Computed values

[r2SCAN] hydroxylated monoclinic HfO2(001), with 7.6 bridging OH per nm², then modified (added HF: 0.9 per nm²), recoil ejection of F from the surface, kick along the outward normal to the F atom, which has 1 F-Hf bond to the surface and lies 0.08 Å below the highest atom, 1.06 nm² cell at 0 K (remark: not checked against measurements): energy required to fully detach neutral F without re-optimisation of any atomic positions = 7.17 eV